{"formula": "Th3P4-type Nd₃S₄", "xc": "r2SCAN", "degree of cancellation of the positive thermal expansivity contribution by negative-γ phonon modes at room temperature (r2SCAN meta-GGA) [%]": 0.00, "orientationally averaged coefficient of linear thermal expansion αL at room temperature from fully quasiharmonic r²SCAN calculations [×10⁻⁶ K⁻¹]": 30.6, "experimental value": "linear thermal expansion coefficient 14.5 10⁻⁶/K"}
{"formula": "Co₄Mn₃Si", "sg": "No. 166", "case": "double counting: fixed, bands: r2scan, kelvin: 600", "xc": "r2SCAN+DMFT at 600 K with a fixed double counting", "relative resistivity variation (assumed scattering rate 1/τ → 0.1/τ) [%]": 4, "DMFT power factor in the paramagnetic state at 600 K [μW/(cm K²)]": 0.6, "paramagnetic DMFT electronic thermal conductivity at 600 K [W/(m·K)]": 8.5}
{"formula": "Ag2HgGeTeSe3", "sg": "Cm", "case": "(001) surface", "xc": "r2SCAN", "E_surf [J/m²]": 0.23}
{"formula": "Y₂Te₃", "sg": "No. 70", "case": "(010) face", "xc": "r2SCAN", "IP [eV]": 5.25}
{"formula": "γ-Li₃PS₄", "xc": "r2SCAN+rVV10", "shear modulus G [GPa]": 14, "Young modulus [GPa]": 38, "experimental value": "Li3PS4 (amorphous): Young's modulus 17 GPa (75Li2S-25P2S5 glass, approximate, compression stress-strain curve)"}
{"formula": "Cu2HgSnTe2S2", "sg": "C2", "xc": "r2SCAN+rVV10", "formation energy per atom [eV atom⁻¹]": -0.26}
{"formula": "ZrOTe", "sg": "No. 129", "xc": "optB86b-vdW", "V/N [Å3/atom]": 19.8}
{"formula": "β-Ge₃N₄", "case": "temperature: 300", "xc": "Boltzmann equation in PET-MAD, on a structure that the potential relaxed and DFT didn't", "relative weight of the Wigner coherence term in κ_lat at room temperature (BTE with an ML interatomic potential) [%]": 0.39, "relative contribution of four-phonon processes to the scattering of heat-carrying modes at room temperature, from the Boltzmann transport equation with a machine-learned potential [%]": 5.2, "cutoff MFP giving half of the total lattice thermal conductivity at room temperature by the BTE with a machine-learned force field [nm]": 80.5, "a-axis lattice thermal conductivity at room temperature (BTE, machine-learned potential) [W/(m·K)]": 34.55, "κL along b at room temperature (BTE, MLIP) [W/(m·K)]": 34.55, "c-axis κ_lat at room temperature from Boltzmann transport with a machine-learned force field [W/(m·K)]": 97.90}
{"formula": "SnCu₂BaS₄", "sg": "No. 152", "xc": "r2SCAN", "B0 [GPa]": 59}
{"formula": "AlLa₅Te₄", "sg": "No. 87", "case": "(001) face", "xc": "r2SCAN", "electron work function [eV]": 2.97}
{"formula": "RhZnNa₂O₄", "sg": "No. 10", "xc": "HSE06", "theoretical energy gap [eV]": 0.51}
{"formula": "TaNiO₄", "sg": "No. 109", "xc": "r2SCAN+U", "V/N [Å3/atom]": 10.7}